Compound  Space group  System  Theory  Remark  Result
C40 WAl2  -  at 2 GPa  DFT-r2SCAN  -  density of states N(E) averaged over approximately EF ± 0.2 eV 0.691 states/eV per atom
dimanganese phosphide (Mn2P)  I4/mcm  -  mTASK  -  density of states N(E) averaged over approximately EF ± 0.2 eV 0.967 states/eV per atom
Pt5Zn3 intermetallic  R-3m  -  DFT-r2SCAN  doubtful  density of states N(E) averaged over approximately EF ± 0.2 eV 0.414 states/eV per atom
barium iridium platinum selenide Ba2IrPtSe6  Fm-3m  -  DFT (LDA)  -  density of states N(E) averaged over approximately EF ± 0.2 eV 1.126 states/eV per atom
PtAg7 intermetallic  Fm-3m  -  rMS-RPBEl  -  density of states N(E) averaged over approximately EF ± 0.2 eV 0.234 states/eV per atom
Nd2FeCoO6  P4/mmm  at 10 GPa  DFT-PBEsol  doubtful: the cells may be in different spin or electronic states, so their differences needn't come from the stated change  density of states N(E) averaged over approximately EF ± 0.2 eV 1.084 states/eV per atom; spin polarization ratio near the Fermi energy 26.87 %
PbCa2NP  P4/mmm  -  DFT-PBEsol  -  density of states N(E) averaged over approximately EF ± 0.2 eV 0.226 states/eV per atom
L12 YPd3  Pm-3m  -  rev-vdW-DF2  -  density of states N(E) averaged over approximately EF ± 0.2 eV 0.552 states/eV per atom; Fermi-surface average of vF 4.192 10⁵ m/s
Ta2CrOs intermetallic  P4/mmm  -  optB86b-vdW  -  density of states N(E) averaged over approximately EF ± 0.2 eV 0.368 states/eV per atom; Fermi-surface average of vF 3.889 10⁵ m/s
rubidium copper nickel fluoride Rb2CuNiF6  Fm-3m  -  TASK  -  density of states N(E) averaged over approximately EF ± 0.2 eV 0.769 states/eV per atom; spin polarization ratio near the Fermi energy -54.86 %; largest local spin magnetic moment μ_spin 1.651 μ_B
NbMoWSSe5  Cm  (001) in-plane biaxial strain of +1.2%  GFN1-xTB (tight binding)  doubtful: the average over energy may be far from the value at the Fermi level itself, and can even change the other way  density of states N(E) averaged over approximately EF ± 0.2 eV 0.655 states/eV per atom
hafnium platinum phosphide HfPt2P2  P-3m1  -  DFT-HSE06  -  density of states N(E) averaged over approximately EF ± 0.2 eV 0.342 states/eV per atom
Hf2CrMn intermetallic  Fm-3m  -  DFT-r2SCAN  -  density of states N(E) averaged over approximately EF ± 0.2 eV 0.574 states/eV per atom; Fermi-surface average of vF 3.538 10⁵ m/s; spin polarization ratio near the Fermi energy -72.78 %; Hill-averaged shear modulus GH 66.47 GPa; Hill Young's modulus EH 170.8 GPa; elastic tensor component C11 233.5 GPa
B2 VRu  Pm-3m  uniaxially strained by +2.4% along [111], zero transverse strain  DFT (LDA)  -  density of states N(E) averaged over approximately EF ± 0.2 eV 1.671 states/eV per atom; Fermi-surface average of vF 2.989 10⁵ m/s; elastic strain energy 9.812 meV/atom; σ_uniaxial (tensile > 0) 9.607 GPa
Lu2InGa  P4/mmm  -  TM  doubtful  density of states N(E) averaged over approximately EF ± 0.2 eV 0.565 states/eV per atom; Fermi-surface average of vF 4.588 10⁵ m/s
Ag2Al  Cmmm  -  LAK  -  density of states N(E) averaged over approximately EF ± 0.2 eV 0.243 states/eV per atom